According to DFT-PBEsol, F substituting for O (5-fold site) in RbLiCrO4 (P63) (1 in 24) has a substitution energy of -0.19 eV.
At the MS0 level, Zr substituting for Y in Y2Co3Ge (R-3m) (1 in 8) (remark: doubtful: it includes the strain energy of another functional's geometry) shows a substitution energy of -0.37 eV.
According to rVV10, Be substituting for As in Sb$_{2}$AsS$_{2}$ (C2/m) (1 out of 6) has a substitution energy of 1.62 eV.
According to r2SCAN+SOC, Sb substituting for Sn (site 1 of 2) in Pd12AgSn3 (P4/mmm) (1 in 6) (remark: doubtful: it includes the strain energy of another functional's geometry) has a substitution energy of 0.35 eV.
At the mBEEF level, Nb substituting for Hf (12-fold site) in Hf6GeAs2 (P31m) (1 in 18) (remark: doubtful: it includes the strain energy of another functional's geometry) shows a substitution energy of 0.38 eV.
According to r2SCAN+rVV10, Co substituting for Ge in tantalum digermanide (TaGe$_{2}$) (P3$_{2}$12) (1 out of 18) (remark: doubtful: it includes the strain energy of another functional's geometry) has a substitution energy of 0.57 eV.
According to DFT-PBEsol, a Sc substitutional in tantalum (Ta) (Im$\bar{3}$m) (1 out of 32) has a substitution energy of 0.79 eV.
According to BEEF-vdW, Hf substituting for Sr (9-fold site) in Sr$_{2}$Ir$_{2}$InSi (P4mm) (1 out of 8) has a substitution energy of 0.63 eV.